Simulation summary

DFT (PBEsol) predicts that Na2Y2S2TeSe in Amm2, No. 38 has a longitudinal sound speed in the polycrystalline material of 4.823 km s⁻¹, a polycrystalline shear wave velocity of 2.770 km s⁻¹ and a Debye temperature Θ_D from the average sound velocity of 315.5 K.
vdW-DF-cx predicts that ZrFe4Pd in F-43m has a density of electronic states g(E) within roughly 0.2 eV on either side of the Fermi level of 0.986 states/eV per atom, a spin polarisation near the Fermi level of -33.54 % and a maximum site-projected spin moment of 2.160 μB.